Task: estimate the PET-OMat-S (machine-learned potential) result for trigonal Ga7AlN4P4 (space group P3m1).
Answer: mean atomic volume 16 Å³/atom

Task: estimate the MACE-MPA-0 (machine-learned potential) result for LaPdMnGe2 (space group I-4m2) (at 20 GPa).
Answer: mean atomic volume 17 Å³/atom

Q: What does rVV10 give for monoclinic SnSTe (space group C2/m)?
A: The mean atomic volume is 29 Å³/atom.

Task: estimate the MACE-MPA-0 (machine-learned potential) result for rhombohedral La2CoNiO6 (space group R-3).
Answer: mean atomic volume 12 Å³/atom